Relaxed structures from a DFT study of C on Si's site next to interstitial Li in SiO2 (P3221)

They can include metastable forms, forms that only their symmetry keeps from distorting, and reference structures, such as a clean host or a free molecule. Many lattices were held, and may come from another functional. Learned potentials proposed many of the starting structures, and made any amorphous part.

A supercell with the defect (1 C, 1 Li, 96 O and 47 Si atoms, net moment 1 μB), relaxed in HSE06:
145
Lattice="-12.2981 4.2602 0 -2.4596 -12.7805 0 7.3788 4.2602 10.8321" pbc="T T T"
Si -6.068 -10.538 0.001
Si -3.642 -6.258 0.019
Si -6.058 -1.998 0.012
Si -1.17 -2 0.013
Si -13.497 -6.249 0.065
O -12.01 -6.023 0.634
O -9.554 -1.786 0.647
O -12.006 2.521 0.628
O -7.073 2.5 0.6
O -4.613 -10.324 0.652
O -2.186 -6.023 0.664
O -7.127 -5.94 0.666
O -4.624 -1.746 0.696
O -9.556 -6.757 1.137
O -12.02 -2.526 1.136
O -7.083 -2.511 1.146
O -9.541 1.817 1.069
O -4.666 -6.708 1.182
O -2.163 -2.476 1.184
O -4.628 1.791 1.162
O -2.157 -10.954 1.275
Si -11.002 -6.52 1.796
Si -1.161 -6.519 1.806
Si -6.119 -6.445 1.826
Si -8.531 -2.264 1.801
Si -10.982 2 1.762
Si -6.09 2.021 1.79
Si -3.645 -10.777 1.861
Si -3.606 -2.241 1.85
O -11.514 -7.902 2.438
O -9.041 -3.649 2.447
O -11.455 0.582 2.36
O -1.68 -7.901 2.456
O -6.628 -7.83 2.473
O -4.113 -3.639 2.473
O -6.597 0.647 2.46
O -1.677 0.62 2.504
O 1.408 -1.168 2.938
O -6.036 3.16 2.927
O -3.613 -9.624 2.991
O -10.93 -5.396 2.951
O -1.062 -5.389 2.951
O -6.032 -5.326 2.991
O -8.418 -1.157 2.972
O -3.53 -1.145 3.026
Si -0.118 -4.218 3.549
Si -7.557 -8.505 3.608
Si -2.602 -8.539 3.613
Si -9.994 -4.257 3.595
Si -5.045 -4.23 3.643
Si -7.5 -0.006 3.629
Si -9.971 4.229 3.602
Si -2.57 -0.028 3.691
O -0.997 -3.025 4.135
O -10.923 -3.102 4.22
O -8.504 -7.385 4.27
O -3.487 -7.383 4.296
O -5.878 -3.053 4.349
O -8.46 1.105 4.287
O -3.531 1.116 4.306
O 1.385 1.098 4.253
O 0.8 -4.852 4.723
O -9.01 3.62 4.745
O -1.67 -9.187 4.754
O -9.079 -4.876 4.77
O -4.139 -4.901 4.796
O -6.544 -0.601 4.797
O -1.622 -0.625 4.829
O -4.167 3.621 4.752
Si -8.563 -6.255 5.415
Si -3.649 -6.283 5.437
Si 1.289 -6.234 5.367
Si 1.292 2.211 5.411
Si -8.493 2.255 5.422
Si -3.618 2.264 5.429
Si -6.065 -1.962 5.513
Si -1.053 -2.029 5.452
O 0.507 -1.734 5.9
O -7.101 -6.013 6.044
O -7.013 2.496 6.014
O -9.583 -1.741 6.07
O 2.738 2.477 6.067
O -2.165 2.563 6.061
O -2.264 -5.926 6.204
O -4.68 -1.694 6.357
O 0.248 -6.748 6.494
O -4.666 -6.797 6.571
O -7.144 -2.51 6.571
O 0.271 1.719 6.557
O -4.594 1.776 6.622
O -7.089 6.039 6.593
O -1.832 -2.624 6.65
O 2.87 -2.462 6.652
Si -6.111 -6.502 7.214
Si -1.148 -6.517 7.231
Li -2.569 -4.036 7.248
Si -8.587 -2.248 7.229
Si 1.355 -2.223 7.172
Si -6.068 2.008 7.226
Si -1.18 1.983 7.202
Si 3.746 1.992 7.225
C -4.512 -1.963 7.674
O 0.861 -3.611 7.844
O -1.771 0.616 7.805
O -1.635 -7.898 7.88
O 3.193 -7.891 7.866
O -4.277 -3.32 7.934
O -6.617 0.641 7.884
O 3.254 0.604 7.863
O -4.17 4.93 7.904
O -5.992 -5.323 8.309
O -1.069 -5.327 8.331
O -3.692 -1.159 8.333
O 3.809 -5.391 8.384
O 1.35 -1.115 8.358
O -6.03 3.136 8.378
O -1.045 3.087 8.377
O 3.799 3.111 8.386
Si -2.696 -0.052 8.938
Si 2.282 -8.537 9.029
Si -5.142 -4.186 9.049
Si -0.064 -4.228 8.999
Si -7.551 0.004 9.037
Si 2.305 -0.003 9.017
Si -0.129 4.237 9.022
Si -5.09 4.256 9.045
O -1.07 5.398 9.62
O 1.34 -7.413 9.688
O -1.023 -3.159 9.707
O 3.808 -3.142 9.717
O -3.572 1.101 9.655
O 1.403 1.16 9.672
O -6.03 5.373 9.715
O -6.127 -3.196 9.821
O -4.06 -4.865 10.036
O 0.85 -4.906 10.136
O -1.751 -0.693 10.076
O -6.615 -0.638 10.186
O 3.234 -0.629 10.177
O -4.131 3.608 10.166
O 0.796 3.646 10.201
O 5.695 3.627 10.169
Si -1.172 -1.999 10.808
Si -3.624 2.222 10.814
Si -1.137 6.54 10.757
